Computed values

orthorhombic indium(I) bromide [Cmcm, No. 63], cadmium replacing indium (CdIn), 1 in 12 | PBE (remark: doubtful) | ΔE_sub: 0.94 eV
rhombohedral CaTaO₃ [R3̄m, No. 166] | SevenNet-l3i5 (machine-learned potential) | cell volume per atom: 13.0 Å³ per atom